Calculated properties

TlSe-type InGaSe$_2$ (I4/mcm) (under biaxial strain of +1.2% in the (001) plane) was studied in HSEsol+SOC, where its strain energy equals 1.381 meV atom⁻¹ and its average in-plane stress (tensile positive) equals 0.733 GPa.
monoclinic WSSe (Cm) was studied in r2SCAN+D3(BJ), where its mean atomic volume equals 19.3 Å^3/atom.
cubic ScIrCoSi (F$\bar{4}$3m) was studied in r²SCAN, where its mean density of states in a window of roughly ±0.2 eV centred on E$_F$ equals 0.264 states/eV per atom, its avg. Fermi velocity v$_F$ equals 5.301 10⁵ m/s, its spin polarisation near the Fermi level equals 93.91 %, its G$_H$ equals 77.50 GPa, its E$_{Hill}$ equals 204.9 GPa and its elastic constant C$_{11}$ equals 282.3 GPa.
MoNb6Au (Amm2) was studied in PET-MAD-S 1.6 (machine-learned potential), where its G$_H$ equals 46.31 GPa, its E$_{Hill}$ equals 125.6 GPa, its polycrystalline Poisson's ratio ν (Hill average) equals 0.357, its longitudinal wave velocity of the polycrystalline aggregate equals 4.565 km s⁻¹, its isotropic aggregate V$_S$ equals 2.155 km s⁻¹ and its θ$_D$ from the mean sound velocity equals 277.0 K.